Q: What does LDA give for ordered FeAl₁.₅Ga₀.₅ (space group C2, #5) (+1% biaxial (001) strain at constant perpendicular cell length)?
A: The theoretical bandgap energy is 0.16 eV.

Task: estimate the mBJ result for Sc₂InN₃ (space group I4/mmm, #139).
Answer: theoretical bandgap energy 1.47 eV